Compound & Symmetry & System & Functional & Remark & Maximum spin magnetic moment on a single atom [Bohr magnetons] \\
\hline
Cu$_{5}$F$_{8}$Mn & R$\bar{3}$m & - & r2SCAN & - & 4.610 \\
huntite-type B$_{4}$Fe$_{3}$LaO$_{12}$ & - & (0001)-plane biaxial strain: +0.75% & rSCAN & not the ground state & 4.186 \\